| formula | space group | method | result |
|---|---|---|---|
| Sr₃Pd₂Au₂Ge₄ | Immm | r2SCAN meta-GGA | mean Bader basin volume (Sr) 19.0 Å³; mean Bader basin volume (Pd) 21.1 Å³; mean Bader basin volume (Au) 30.5 Å³; mean Bader basin volume (Ge) 22.4 Å³ |
| La₂SnSe₅ | Pbam | r2SCAN+rVV10 | mean Bader basin volume (La) 21.1 Å³; mean Bader basin volume (Sn) 17.5 Å³; mean Bader basin volume (Se) 28.9 Å³ |
| C₉H₉BrCuN₅ | P1̄ | r2SCAN+rVV10 | mean Bader basin volume (Cu) 13.6 Å³; mean Bader basin volume (C) 9.7 Å³; mean Bader basin volume (N) 12.9 Å³; mean Bader basin volume (H) 6.1 Å³; mean Bader basin volume (Br) 36.2 Å³ |
| HfZrGe | P6̄2m | r2SCAN meta-GGA | mean Bader basin volume (Hf) 17.8 Å³; mean Bader basin volume (Zr) 17.2 Å³; mean Bader basin volume (Ge) 24.5 Å³ |
| Rb₅CuO₂Te | P4/mmm | r2SCAN+rVV10 | mean Bader basin volume (Rb) 29.3 Å³; mean Bader basin volume (Cu) 28.7 Å³; mean Bader basin volume (O) 17.8 Å³; mean Bader basin volume (Te) 61.7 Å³ |
| C10H16N6O4S | P-1 | r2SCAN+rVV10 | mean Bader basin volume (C) 8.8 Å³; mean Bader basin volume (H) 4.3 Å³; mean Bader basin volume (O) 17.6 Å³; mean Bader basin volume (N) 15.8 Å³; mean Bader basin volume (S) 5.2 Å³ |
| Na₂Li₃FeO₄ | Pnnm | r2SCAN+U | mean Bader basin volume (Na) 8.4 Å³; mean Bader basin volume (Li) 2.9 Å³; mean Bader basin volume (Fe) 9.8 Å³; mean Bader basin volume (O) 17.8 Å³ |
| KYbS2 | R-3m | r2SCAN meta-GGA | mean Bader basin volume (K) 20.9 Å³; mean Bader basin volume (Yb) 14.6 Å³; mean Bader basin volume (S) 32.8 Å³ |
| Ni₇Pd | P6̄m2 | r2SCAN meta-GGA | mean Bader basin volume (Ni) 10.8 Å³; mean Bader basin volume (Pd) 14.2 Å³ |
| Fr₂AmF₆ | P3̄m1 | r2SCAN meta-GGA | mean Bader basin volume (Fr) 38.7 Å³; mean Bader basin volume (Am) 16.0 Å³; mean Bader basin volume (F) 17.0 Å³ |
| Y₂CuAu | Amm2 | r2SCAN meta-GGA | mean Bader basin volume (Y) 17.0 Å³; mean Bader basin volume (Cu) 25.4 Å³; mean Bader basin volume (Au) 31.8 Å³ |
| K₃LiPtO₄ | C2/c | r2SCAN meta-GGA | mean Bader basin volume (K) 19.1 Å³; mean Bader basin volume (Li) 2.8 Å³; mean Bader basin volume (Pt) 19.8 Å³; mean Bader basin volume (O) 16.4 Å³ |
| LaAc₂ThP₄ | P2/m | r2SCAN+rVV10 | mean Bader basin volume (La) 22.3 Å³; mean Bader basin volume (Ac) 26.0 Å³; mean Bader basin volume (Th) 23.3 Å³; mean Bader basin volume (P) 32.5 Å³ |
| Zr₂Mn₃Fe | Ama2 | r2SCAN meta-GGA | mean Bader basin volume (Zr) 15.6 Å³; mean Bader basin volume (Mn) 16.0 Å³; mean Bader basin volume (Fe) 16.8 Å³ |
| CsGd₂CuTeS₃ | Cmcm | r2SCAN+rVV10 | mean Bader basin volume (Cs) 34.2 Å³; mean Bader basin volume (Gd) 17.2 Å³; mean Bader basin volume (Cu) 14.0 Å³; mean Bader basin volume (Te) 45.6 Å³; mean Bader basin volume (S) 28.3 Å³ |
| NaLiGe₂Br₆ | C2/c | r2SCAN+rVV10 | mean Bader basin volume (Na) 9.4 Å³; mean Bader basin volume (Li) 4.1 Å³; mean Bader basin volume (Ge) 19.0 Å³; mean Bader basin volume (Br) 39.2 Å³ |
| ordered Hf₁.₅Ti₀.₅Zn | P4/mmm | r2SCAN meta-GGA | mean Bader basin volume (Hf) 19.2 Å³; mean Bader basin volume (Ti) 14.8 Å³; mean Bader basin volume (Zn) 19.5 Å³ |
| Ba3Pt2Ag3 | Cmcm | r2SCAN meta-GGA | mean Bader basin volume (Ba) 28.4 Å³; mean Bader basin volume (Pt) 32.2 Å³; mean Bader basin volume (Ag) 28.8 Å³ |
| TiFeCoNi | Pmmm | r2SCAN meta-GGA | mean Bader basin volume (Ti) 9.1 Å³; mean Bader basin volume (Fe) 12.2 Å³; mean Bader basin volume (Co) 13.0 Å³; mean Bader basin volume (Ni) 13.3 Å³ |
| Rh₂HfAl | P4/mmm | r2SCAN meta-GGA | mean Bader basin volume (Rh) 21.0 Å³; mean Bader basin volume (Hf) 12.3 Å³; mean Bader basin volume (Al) 7.3 Å³ |
| LaAl | Pbcm | r2SCAN meta-GGA | mean Bader basin volume (La) 26.1 Å³; mean Bader basin volume (Al) 27.3 Å³ |
| NiVTe₂ | Pmna | r2SCAN+rVV10 | mean Bader basin volume (Ni) 12.6 Å³; mean Bader basin volume (V) 11.2 Å³; mean Bader basin volume (Te) 31.8 Å³ |
| clinokurchatovite (CaMgB₂O₅) | - | r2SCAN meta-GGA | mean Bader basin volume (Ca) 11.7 Å³; mean Bader basin volume (Mg) 4.6 Å³; mean Bader basin volume (B) 1.5 Å³; mean Bader basin volume (O) 14.4 Å³ |
| La₃Ni₂Cu₂Si₄ | Immm | r2SCAN meta-GGA | mean Bader basin volume (La) 21.5 Å³; mean Bader basin volume (Ni) 14.4 Å³; mean Bader basin volume (Cu) 18.0 Å³; mean Bader basin volume (Si) 19.7 Å³ |
| Hf₃SiO₈ | P4̄3m | r2SCAN meta-GGA | mean Bader basin volume (Hf) 9.7 Å³; mean Bader basin volume (Si) 2.8 Å³; mean Bader basin volume (O) 11.6 Å³ |
| Bi₃(Se₂O₅)(SeO₃)₃F | P2₁ | r2SCAN meta-GGA | mean Bader basin volume (Bi) 17.8 Å³; mean Bader basin volume (Se) 16.5 Å³; mean Bader basin volume (O) 15.3 Å³; mean Bader basin volume (F) 15.2 Å³ |
| Nb₄Mo₃Re | Pmmm | r2SCAN meta-GGA | mean Bader basin volume (Nb) 14.4 Å³; mean Bader basin volume (Mo) 18.0 Å³; mean Bader basin volume (Re) 20.7 Å³ |
| Sr3US7 | Imm2 | r2SCAN+rVV10 | mean Bader basin volume (Sr) 18.6 Å³; mean Bader basin volume (U) 18.6 Å³; mean Bader basin volume (S) 28.4 Å³ |
| HoNi₂B₂ | C2/c | r2SCAN meta-GGA | mean Bader basin volume (Ho) 14.8 Å³; mean Bader basin volume (Ni) 12.8 Å³; mean Bader basin volume (B) 9.4 Å³ |
| Chevrel-phase DyMo₆Se₈ | - | r2SCAN meta-GGA | mean Bader basin volume (Dy) 17.3 Å³; mean Bader basin volume (Mo) 14.2 Å³; mean Bader basin volume (Se) 25.7 Å³ |
| Ag₇Ge | Fm3̄m | r2SCAN meta-GGA | mean Bader basin volume (Ag) 17.2 Å³; mean Bader basin volume (Ge) 17.8 Å³ |
| Zr₄IrGa | I422 | r2SCAN meta-GGA | mean Bader basin volume (Zr) 18.5 Å³; mean Bader basin volume (Ir) 26.1 Å³; mean Bader basin volume (Ga) 20.3 Å³ |